FeRh₅Ga₄ (P4/mmm), (101) surface, film 11.7 angstroms in thickness
functional: r2SCAN+rVV10
vacuum work function: 4.23 eV

Ga₃B₂As₅ (Imm2)
functional: HISS
calculated widest gap in the density of states around E_F: 1.545 eV
calculated electronic gap between occupied and empty levels: 1.545 eV

MnNi₅ (Cmmm), (010) surface, film 5.2 angstroms in thickness
functional: DFT (LDA)
magnetization M: 0.80 Bohr magnetons per atom

RuPdAs (F4̄3m), (110) surface, film 12.1 angstroms in thickness
functional: DFT (r2SCAN)
vacuum work function: 4.71 eV

HfZr₁₁Al₁₂ (Imm2)
functional: r2SCAN+SOC
DOS near E_F (about ±0.4 eV): 0.702 states/eV per atom

Co₂AgAl (P3m1)
functional: DFT (r2SCAN)
atomic volume: 13.4 Å³ per atom

Pd₂Au₇ (P3̄1m)
functional: HISS
DOS near E_F (about ±0.4 eV): 0.239 states/eV per atom

La₃Bi₂Se (P3̄m1), (101̄0) surface, film 11.7 angstroms in thickness
functional: HSE03
calculated band-gap energy: 0.00 eV

D022 TaAl₃ (I4/mmm), Li replacing Al (site 1 of 2), 1/27 substitution
functional: DFT (r2SCAN)
a-axis lattice constant: 3.835 Å
lattice constant c: 8.513 Å
mean distance between the dopant and its 12 nearest neighbours: 2.804 Å
change in average atomic volume: 0.031 %

CsFeMo₂O₈ (P3̄), neutral O-site vacancy (4-fold site), 36-atom supercell
functional: DD-RSH-CAM
remark: not the ground state
calculated electronic gap between occupied and empty levels: 2.498 eV
max. atomic spin moment m_s: 4.445 Bohr magnetons

Ag₂AsSe₃ (Imm2), (010) surface, film 12.0 angstroms in thickness
functional: DFT (LDA)
vacuum work function: 5.46 eV

Pd₁₃Ni₂ (P1̄)
functional: r2SCAN+rVV10
DOS near E_F (about ±0.4 eV): 1.131 states/eV per atom
spin polarization ratio near the Fermi energy: -38.07 %
max. atomic spin moment m_s: 1.247 Bohr magnetons